DFT results

| Compound | Space group | System | Theory | Remark | Maximum zone-center phonon frequency (no LO-TO splitting) [1/cm] |
|---|---|---|---|---|---|
| Hg1 Se2 Zn1 | R3m | -2% (0001) biaxial strain | Stillinger-Weber (force field) | without LO-TO splitting | 323 |
| N1 Zr3 | R3̄c | -2.25% (0001) biaxial strain | BLYP | without LO-TO splitting | 467 |